First-principles data

According to r2SCAN, a neutral Ti vacancy in Ca2La2MgTi3O12 [P1] has a change in total supercell magnetisation on introducing a vacancy of 0.00 Bohr magnetons.
According to r2SCAN, Y2GaGe2 [Immm] has a bulk modulus of 80 GPa.